Calculated properties

When interstitial H near the Al2O3–InP(001) interface (In-terminated InP) (6.1 Å into the InP from interface 2, the lower cation-terminated (001) face of InP against Al2O3, bonded to 1 P at charge +1, bonded to 1 In at charge -1) is calculated with TASK (remark: one site in one model; a metastable level in HSE06; the same calculation in HSE06 missed its lab check), the thermodynamic charge-state transition energy (+1/0) from the valence band top of InP is 1.38 eV.